Calculated properties

Task: estimate the r²SCAN result for cubic PdIn6Ga2O8 in Fm-3m.
Answer: optical dielectric constant 6.62, ionic permittivity 8.26, real part of the refractive index 2.57, birefringence magnitude 0.000, sub-gap reflectivity R 0.194 and high-frequency polarizability α_∞ 39.0 Å³ per formula unit

Task: estimate the r²SCAN result for tetragonal Sr6(BP4O16)(PO4) in I-4c2.
Answer: optical dielectric constant 2.60, ionic permittivity 7.97, real part of the refractive index 1.61, birefringence magnitude 0.001, sub-gap reflectivity R 0.055 and high-frequency polarizability α_∞ 37.8 Å³ per formula unit